First-principles data

crystal; case; functional; remark; conduction band edge at a fraction 0.60 of the path from Γ to K with respect to the vacuum level above the slab [eV]; projected weight of the lowest-energy conduction band state on layer 1 from the bottom [%]; projected weight of the lowest-energy conduction band state on layer 2 from the bottom [%]; projected weight of the lowest-energy conduction band state on layer 3 from the bottom [%]; projected weight of the lowest-energy conduction band state on layer 4 from the bottom [%]; projected weight of the lowest-energy conduction band state on layer 5 from the bottom [%]
a 5-layer stack of H-MoTe2 in AbA CaC AbA BcB CaC stacking; sites lettered from the bottom, anions in capitals; HSE06 on r²SCAN+rVV10 geometries; not checked against measurements; -3.914; 14; 43; 30; 11; 2